compound & space group & case & functional & remark & work function φ [eV] \\
\hline
gadolinium monophosphide & - & (001)-cut slab, about 8 Å thick & DFT-PBEsol & - & 3.86 \\
ScMnSi & - & (100)-cut slab, about 8 Å thick (on the ordered crystal's own axes), with Fe for the outermost Mn & rVV10 & - & 3.96 \\
RuNi$_5$ & Pmmn & (010) slab, 11.2 Å film & r2SCAN+rVV10 & - & 4.63 \\
PtAg$_2$Cu$_3$ & Pmmm & (110) slab, 8.8 Å film & DFT-r2SCAN & - & 4.80 \\
TaSn$_3$S$_6$Se$_2$ & - & atomically thin sheet & HSEsol & doubtful & 5.49 \\
MgZrAl & - & (10$\bar{1}$0)-cut slab, about 14 Å thick (on the ordered crystal's own axes), with Ga for the outermost Al & DFT-PBEsol & - & 3.83 \\
PtAgBi$_2$ & P$\bar{3}$m1 & (10$\bar{1}$0) slab, 3.8 Å film & HSE12 & doubtful & 4.52 \\
CuZrP$_2$ & P4/nmm & (100) slab, 7.1 Å film & DFT-r2SCAN & - & 4.65 \\